{"formula": "CsFeCl₄ (caesium tetrachloroferrate(III))", "sg": "P2₁/c, #14", "xc": "r2SCAN+U+rVV10", "formation energy from the elements [eV per atom]": -1.48}